Simulation summary

the reaction AlH2(N(CH3)3)* → AlH(N(CH3)3)* + H* on Al-terminated NiAl(100) was studied in optB88-vdW//rev-vdW-DF2 (remark: the same calculation in rev-vdW-DF2 missed its lab check), where its Ea from the adsorbed reactant equals 0.32 eV.

Within DFT (r2SCAN), an O vacancy with added S near the interface of amorphous Al2O3 on β-Ga2O3(-201) (1.1 Å into the amorphous Al2O3 from interface 1) (remark: one site in one model; a lower structure may be missing; the passivant doesn't stay bonded at the defect; includes a wider rearrangement of the stack; its depth differs with its charge; not checked against measurements) is found to have a binding energy (positive if bound) relative to a free S atom (Fermi level at the VBM of β-Ga2O3) of 5.80 eV.